Ca(N3)2 (space group Fddd, no. 70)
functional: HSE
electronic contribution to the dielectric constant: 2.89
frequency of the softest optical mode at the Brillouin-zone center: 75 cm-1
highest zone-centre phonon wavenumber with the longitudinal-optical (LO) correction: 2312 cm-1